Calculated properties

Crystal & Space group & System & Functional & Remark & Result \\
\hline
CsBSe$_3$(22$\bar{1}$) surface & No. 14 & - & DFT-r2SCAN & - & surface formation energy 0.16 J/m² \\
Zr$_3$Sb$_4$O$_{12}$ & No. 37 & - & derived from HSE06, and from the study of self-trapping (r2SCAN, with the carrier's self-interaction removed), with any spin-orbit correction & - & computed band gap (including any spin-orbit correction) minus the self-trapped electron level depth 1.02 eV \\
K$_2$Mg(CO$_3$)$_2$ & No. 166 & atoms: as cut & G0W0 from r2SCAN & - & computed G0W0 band gap 8.28 eV \\
Ti2Cr2C3 & R-3m & (0001) surface, no spin & DFT-r2SCAN & - & surface formation energy 2.43 J/m² \\
NaCu$_7$Ga$_8$O$_{16}$ (sodium copper gallium oxide) & No. 1 & ($\bar{1}$11) surface & DFT-r2SCAN & may be polar & surface formation energy 0.88 J/m² \\
Hg$_7$Cd$_{24}$NbTe$_{32}$ (mercury cadmium niobium telluride) & No. 8 & - & r2SCAN+rVV10 & - & density ρ 6.20 g/cc; energy relative to competing phases 44 meV/atom; cohesion energy 2.34 eV/atom; density of states at the Fermi level 0.04 per eV per atom \\
Ti$_3$Te$_4$ (titanium telluride) & No. 12 & - & DFT-r2SCAN & - & cell volume per atom 25.1 A^3/atom \\
Ti2MoZn & P4/mmm & - & DFT-r2SCAN & - & bulk modulus B 139 GPa \\
Zr$_2$Se$_2$S(010) surface & No. 12 & - & DFT-r2SCAN & - & surface formation energy 0.53 J/m² \\
HgMnAl$_4$Se$_8$ (mercury manganese aluminum selenide) & No. 81 & - & DFT-r2SCAN & - & G-modulus 21 GPa; elastic modulus 54 GPa \\
Hf3Te2 & I4/mmm & - & r2SCAN+D4 & - & density ρ 10.43 g/cc; density of states at the Fermi level 0.373 per eV per atom \\
Zn8P8TeSe8S15 & P1 & - & r2SCAN+D4 & - & bulk modulus B 31 GPa \\
In$_{10}$Si$_2$O$_{19}$ & No. 6 & - & DD-r2SCANH with spin-orbit coupling & - & computed band-gap energy 3.78 eV \\
intermetallic NiPd & No. 166 & - & DFT-r2SCAN & - & density ρ 10.44 g/cc; energy relative to competing phases 49 meV/atom; cohesion energy 4.34 eV/atom; density of states at the Fermi level 0.49 per eV per atom \\
MnNb$_8$Mo$_3$O$_{32}$ (manganese niobium molybdenum oxide) & No. 1 & - & DFT-r2SCAN & the magnetic order is undecided & magnetic moment per atom 0.02 Bohr magnetons per atom \\
intermetallic ScIrAl$_5$(102) surface & No. 123 & - & DFT-r2SCAN & - & E$_{vac}$ − E$_F$ 4.30 eV \\
ZnC6O8N2·2H2O & C2/c & (11-1) surface & r2SCAN+rVV10 & - & ionization energy 6.88 eV \\
ordered AlSb$_{0.75}$As$_{0.25}$ & No. 215 & substitutional Ge impurity at the Sb site & the study of a defect (r2SCAN+rVV10, against HSE06's band edges) & - & defect formation energy (DFE) with E$_F$ at the center of the band gap, under defect-favoring growth conditions 0.20 eV \\
AlGeSe & No. 166 & - & DFT-r2SCAN & - & electronic contribution to the dielectric constant from r2SCAN 7.28 \\
NdGaSb2 & I-42d & - & r2SCAN+rVV10 & - & G-modulus 38 GPa; elastic modulus 97 GPa \\
Ba$_2$SrWO$_6$ (barium strontium tungsten oxide) & No. 12 & (11$\bar{1}$) surface & HSE06, as a correction to r2SCAN+rVV10 & from the mean of two faces 1.2 eV apart; about 0.9 eV more on a face of like energy & ionisation potential at the HSE06 level 5.61 eV; electron affinity χ calculated with HSE06 1.28 eV \\
Hf$_5$CrSb$_2$ (hafnium chromium antimonide) & No. 140 & - & DFT-r2SCAN & - & maximum local magnetic moment 2.36 μ_B; magnetization 0.00 T; magnitude of the spin polarization at the Fermi level 0.00 %; energy change from FM to the most stable non-FM ordering -43 meV per magnetic atom \\
Li$_6$Cu$_8$ZnMo$_{12}$O$_{48}$ & No. 1 & - & DFT-r2SCAN & - & density ρ 4.60 g/cc; energy relative to competing phases 0 meV/atom; cohesion energy 5.15 eV/atom \\
Ba3GeO & Pnma & - & r2SCAN+rVV10 & - & elongation of the equilibrium morphology 1.04; equilibrium crystal shape (ECS) flatness 1.022; Wulff area fraction of the main facet family 62 %; Wulff-averaged surface energy 0.61 J/m²; 5 nm particle formation energy -1.412 eV/atom; ECS sphericity 0.92 \\